DFT (PBEsol) predicts that B20 ReSi has a formation energy of -0.4 eV/atom. Experimentally, it has a formation enthalpy of -52.7 kJ/mol (298 K). PET-OMAD-S (machine-learned potential) gives SnPb3Se4 (R-3m, #166) a formation energy of -0.5 eV/atom. DFT (LDA) gives SnCoNb half-Heusler a formation energy of -0.4 eV/atom. DFT (r2SCAN) predicts that NbRb2SeBr3Cl2 (Fmm2, #42) has a formation energy of -1.7 eV/atom. OFR2 predicts that SnGe2Te6 (C2/c) (remark: doubtful: it includes the strain energy of another functional's geometry) has a formation energy of 0.0 eV/atom. DFT (r2SCAN) predicts that InZrHf2 (P4/mmm, #123) has a formation energy of -0.1 eV/atom. PET-OMat-S (machine-learned potential) gives Al5PtWTi (Pmm2, #25) a formation energy of -0.4 eV/atom. rVV10 predicts that Pb3GeSe8 (P2/m) has a formation energy of -0.1 eV/atom. optB88-vdW predicts that Al2GaIn2N5 (I-4m2, #119) (remark: doubtful: it includes the strain energy of another functional's geometry) has a formation energy of -0.9 eV/atom. DFT (r2SCAN) predicts that Y2PtAg (Amm2) has a formation energy of -0.8 eV/atom. DFT (PBEsol) predicts that Zn3CdSe3Te (R3m, #160) has a formation energy of -0.6 eV/atom. DFT (r2SCAN) predicts that AlGa3N3Sb (R3m, #160) has a formation energy of -0.5 eV/atom.